vdW-DF-cx predicts that BaNaMg₂In₂ in P3̄m1, No. 164 has an average DOS within approximately ±0.2 eV of the Fermi level of 0.710 states/eV per atom.
r2SCAN0 gives ordered Ba₀.₇₅Ca₀.₂₅Te in Cmmm, No. 65 ((001) biaxial strain, ε = +2%) a calculated energy band gap of 3.2 eV.
GFN1-xTB (tight binding) predicts that GaAl₂As₃ in Imm2, No. 44 (under 4 GPa) has a volume of 21 A^3/atom.
PET-OMat-S (machine-learned potential) predicts that AgGa₂Ge in P4/mmm, No. 123 (remark: doubtful: it relaxed to a cell whose proportions differ from the given one's by over 8%) has a volume of 19 A^3/atom.
SCAN+rVV10 predicts that VNbWC3 in I4mm has a calculated energy band gap of 0.0 eV.
r2SCAN+D3(BJ) gives alpha-trigermanium tetranitride (-2.4% strain applied along the [112̄0] axis) a strain-induced change in total energy of 5.733 meV/atom and a σ_uniaxial (tensile > 0) of -6.146 GPa.
PET-MAD-S 1.6 (machine-learned potential) predicts that In2GaAsSb2 in Imm2 has a volume of 31 A^3/atom.
SevenNet-0 (machine-learned potential) gives Sc2Si2O7 in P21/c an E_f of -3.2 eV atom⁻¹.
DFT-PBEsol gives ScBa₂TaO₆ in Amm2, No. 38 a volume of 14 A^3/atom.
AM05 gives h-TiAl₂ an average DOS within approximately ±0.2 eV of the Fermi level of 0.447 states/eV per atom.
GW (G0W0@HSE06) gives NaAgF2 in P21/m (-1% uniaxial strain along [100]) a calculated min. direct gap of 4.614 eV.
DFT (LDA) gives RbCdClBr₂ in P2₁/m, No. 11 (remark: doubtful: it includes the strain energy of another functional's geometry) an E_f of -1.5 eV atom⁻¹.